Computed values

Compound & Space group & Case & Theory & Remark & ²⁷Al isotropic hyperfine coupling constant [MHz] & Axial part b of the aluminum-27 hyperfine interaction (A∥ = A_iso + 2b) [MHz] \\
\hline
wurtzite AlN & P63mc & Ti on Al's site next to interstitial H, charge -2, spin 1, about Cs symmetry, nucleus: Al with 4 N at 1.85 to 1.90 Å, 3.13 Å from the atom with the most spin & r2SCAN on HSE06 geometries & the isotropic part lacks core polarization & 7.97 & 0.32 \\
corundum (alumina) & - & Cd on the Al site, charge +1, spin 1, about C3 symmetry, nucleus: Al with 6 O at 1.84 to 2.01 Å, 2.01 Å from the atom with the most spin & r2SCAN on HSE06 geometries & the isotropic part lacks core polarization & -5.89 & 0.17 \\